With LAK on r2SCAN geometries, we obtain for an H atom (of a hydroxyl; nearest O at 0.974 and 2.20 Å; its O has In at 2.19 Å (which has 5 O), In at 2.19 Å (6 O), In at 2.30 Å (5 O)) at an O vacancy holding two H (charge +2; as one H on metal and a hydroxyl; the missing O was bonded to 2 In and 1 Zn; nearest metals In at 2.1 Å, Zn at 2.1 Å, In at 2.2 Å, Ga at 2.9 Å and Zn at 3.4 Å) in InGaZnO4 (amorphous, quench rate = 3 K/ps) (remark: such values missed their lab check, which had only other elements; a learned potential made the glass) a ²H quadrupolar coupling constant (C_Q) of 0.274 MHz and a ηQ of 0.05.